Q: What does r2SCAN+rVV10 give for tetrakis(dimethylamido)hafnium adsorbed on a full inhibitor layer of trimethoxy(phenyl)silane (bound by SiPh(OMe)3 + H* → SiC8H11O2* + CH4O; 2.5 per nm²) on amorphous HfO2 film surface with an areal OH density of 6.7/nm² (surface cell area 1.19 nm²) (remark: one patch of a glass that a learned potential made)?
A: The minimum molecule–inhibitor H–H distance is 2.14 Å, the height of the precursor Hf atom above the topmost heavy atom of the undisturbed layer is 1.4 Å and the adsorbate net charge from Bader analysis is 0.01 e.

Task: estimate the r2SCAN+rVV10 result for the reaction O-H* + Si2Cl6 → O-Si(SiCl3)Cl2* + HCl at a full inhibitor layer of (dimethylamino)trimethylsilane (bound by SiMe3(NMe2) + H* → SiC3H9* + C2H7N; 2.8 per nm²) on amorphous SiO2 film surface with an areal OH density of 4.1/nm² (surface cell area 1.45 nm²) (remark: one patch of a glass that a learned potential made; the slab has a lower form).
Answer: Bader atomic charge of the O atom taking part in the reaction, at the transition state -1.57 e, Bader atomic charge of the H atom taking part in the reaction, at the transition state 0.58 e, Bader atomic charge of the Si atom taking part in the reaction, at the transition state 2.28 e and Bader atomic charge of the Cl atom taking part in the reaction, at the transition state -0.63 e

Q: What does HSE06 give for polar orthorhombic (Pca21) ZrO2 with Ta on 12.5% of the cation sites and compensating vacancies on 3.12% of the cation sites (stress-free, one quasi-random Zr27Ta4O64 cell, single domain, axis 1 the long one and 3 along the polarization as counted from fluorite) (remark: not checked against measurements)?
A: The elastic constant C11 is 316 GPa, the elastic constant C22 is 377 GPa, the elastic constant C33 is 366 GPa, the elastic constant C23 is 119 GPa, the elastic constant C13 is 88 GPa and the elastic constant C12 is 119 GPa.

Task: estimate the transition-state theory on rev-vdW-DF2//r2SCAN+rVV10 result for the reaction [C5HF6O2]* + RuO4 → [C5HF6O2]O2RuO2* at a full inhibitor layer of hexafluoroacetylacetone (enol) (bound by Hhfac + NH2* → C5HO2F6* + NH3; 1.7 per nm²), less one molecule per cell, on a-Si3N4 with 4.3 NH2/nm² and 4.3 NH/nm² (at a gas pressure of 10 Pa, in a 1.16 nm² simulation cell) (remark: not checked against measurements; its edge-sharing tetrahedra may be unusually reactive; one patch of a glass that a learned potential made; the slab has a lower form; with estimated vibrations).
Answer: activation energy of the reaction from the adsorbed state, from the local Arrhenius slope at 250 °C 0.63 eV, base-10 logarithm of the unimolecular rate constant from the adsorbed state in s⁻¹ at 250 °C 5.8, log10 k_r (reverse reaction, k_r in s⁻¹) at 250 °C 2.2 and log10 of the gross forward rate per site in s⁻¹ at 250 °C, not corrected for the reverse reaction -0.3

Task: estimate the transition-state theory on optB88-vdW//r2SCAN+rVV10 result for the reaction SiMe3Cl → SiMe3* + Cl* (SiMe3Cl = chlorotrimethylsilane) on amorphous Al2O3 with 7.2 OH per nm² (1.11 nm² cell, gas at 10 Pa) (remark: r2SCAN+rVV10 missed its lab check on sticking probabilities; one patch of a glass that a learned potential made; the slab has a lower form; with estimated vibrations).
Answer: base-10 logarithm of the unimolecular rate constant from the adsorbed state in s⁻¹ at 250 °C -0.6

Q: What does r2SCAN-D4//ωB97X-D3(BJ) give for the gas-phase dissociative electron attachment e⁻ + Fe(CO)3(CNMe) → Fe(CO)2(CNMe)⁻ + CO (CNMe: methyl isocyanide) (remark: not checked against measurements; the double hybrid and the other functionals disagree; a ground state's spin is unsure)?
A: The thermochemical threshold E_th(0 K) is 0.14 eV.

Q: What does LAK on r2SCAN geometries give for an In atom (bonded to 5 O; 2.03 Å from the defect) at an O vacancy (charge +2; the missing O was bonded to 3 In and 1 Zn; nearest metals In at 2.0 Å, In at 2.2 Å, In at 2.6 Å, Zn at 2.8 Å and Zn at 2.9 Å) in amorphous ternary oxide containing indium and zinc in a mole ratio of 1 to 3 (remark: such values missed their lab check, which had only other elements; a learned potential made the glass; includes a lasting rearrangement of the glass)?
A: The ¹¹⁵In NMR quadrupolar coupling parameter C_Q is -312 MHz.

Q: What does r²SCAN give for B at the C position complexed with the O interstitial (B_C–O_i) in 4H-SiC (4H polytype, charge -1, Cs symmetry, local vibrational mode: the 2nd highest of 2) (remark: may lie within the host's longitudinal optical band)?
A: The harmonic frequency is 980 cm-1, the harmonic LVM frequency for ¹⁰B instead of ¹¹B at the defect B site is 1004 cm-1 and the harmonic frequency ω with the defect oxygen atom labeled as ¹⁸O instead of ¹⁶O is 973 cm-1.

Q: What does r²SCAN give for an O atom (bonded to 2 In and 2 Zn; 3.94 Å from the defect) at interstitial H (charge +1; as a hydroxyl; nearest metals Zn at 2.6 Å, Zn at 2.6 Å, In at 2.6 Å, Zn at 2.8 Å and Zn at 2.8 Å) in amorphous 5:1:6 indium-gallium-zinc oxide (remark: such values missed their lab check; a learned potential made the glass; includes a lasting rearrangement of the glass)?
A: The ¹⁷O quadrupole coupling constant (C_Q) is -1.98 MHz and the quadrupole asymmetry parameter η is 0.31.

Q: What does LAK + Boltzmann transport with a constant mean free path give for eta2-CuAl in C2/m (r2SCAN structure, axes b < c < a) (remark: the same calculation in r2SCAN missed its lab check)?
A: The Hall carrier concentration n_H at 295 K (from the magnitude of the mean R_H) is 4.35 ×10²² cm⁻³ and the 295 K Hall mobility per nm of MFP is 1.16 cm²/(V s).

Q: What does optB88-vdW//r2SCAN+rVV10 give for the reaction HfI4 → HfI3* + I* at a full inhibitor layer of ethanol (bound by EtOH → C2H5O* + ½ H2; 4.7 per nm²) on clean (111) surface of copper (surface cell area 1.48 nm²) (remark: not checked against measurements; a product has no bond to the surface, and might desorb; includes a rearrangement of the surface; the inhibitors move aside, over an unknown barrier)?
A: The ΔE_rxn (separated reactants → adsorbed products) is -2.48 eV.

Q: What does HSE06 on r2SCAN geometries give for a Ga atom (neighbours O at 1.89, 1.91, 1.97 and 2.07 Å; H at 1.60 Å; nearest metal Ga at 2.93 Å; 1.6 Å from the defect) at an O vacancy holding two H (charge 0; as two H on metals; the missing O was bonded to 3 Ga; nearest metals Ga at 1.7 Å, Ga at 1.9 Å, Ga at 2.1 Å, Ga at 2.9 Å and Ga at 3.2 Å) in glassy Ga2O3 (remark: such values missed their lab check; a learned potential made the glass)?
A: The ⁷¹Ga quadrupolar coupling constant C_Q is -19.5 MHz and the quadrupole asymmetry parameter η is 0.48.

Q: What does rev-vdW-DF2 give for the reaction CH2C(CH)N* → CH2C(C)N* + H* on Si-terminated hexagonal MoSi2(10-11) (remark: the surface itself rearranges; the barrier may be far too high, as the path may not begin at the reactant's lowest pose)?
A: The d_TS(C-H), breaking bond is 1.49 Å, the ν_imag of the transition state (magnitude, slab frozen) is 956 cm-1, the Bader charge on the adsorbate in the transition state (net) is -2.72 e and the change in forward activation energy on including zero-point energy is -0.14 eV.

Q: What does rev-vdW-DF2 give for Zn(Me-amd) adsorbed on Co(0001) (Me-amd: N,N'-dimethylacetamidinate) (remark: some starts fell apart, so it may be short-lived)?
A: The adsorbate net charge from Bader charge analysis is -0.01 e, the work function shift on adsorption at 1 adsorbate per 0.85 nm² is -1.60 eV and the highest harmonic vibrational frequency of the adsorbate is 3066 cm-1.

Task: estimate the r²SCAN result for an In atom (bonded to 6 O; 2.95 Å from the defect) at an O vacancy holding two H (charge +2; as one H on metal and a hydroxyl; the missing O was bonded to 1 In and 2 Ga; nearest metals Ga at 1.7 Å, Ga at 2.2 Å, In at 2.4 Å, In at 3.2 Å and Ga at 3.4 Å) in amorphous In-Ga oxide (In:Ga = 3:1) (remark: not checked against measurements; a learned potential made the glass; includes a lasting rearrangement of the glass; without the cell's charged background, about 0.2 eV higher per unit of positive charge; with the core hole its sign may differ).
Answer: initial-state ΔBE(In 1s) vs. the In mean in the defect-free film 0.32 eV and initial-state indium 1s core-electron binding energy minus that of the same atom without the defect 0.06 eV

Task: estimate the PBEsol + Landauer transport result for Mg segregated to the Σ3 (112)[1-10] coherent twin STGB in body-centred cubic Mo (Mo-site substitution, solute areal density 8.22 nm⁻²) (remark: the same calculation in r2SCAN missed its lab check on pure metals' clean boundaries; the solute hardly binds there; the solute's site lies off the boundary plane; the solute changed the boundary's structure; may not be converged).
Answer: RA_doped − RA_clean 0.39 fΩ m², Sharvin-corrected specific resistance 1.04 fΩ m², electron reflection coefficient R (mean) 56.3 % and G/A (Landauer) 0.5421 ×10¹⁵ S/m²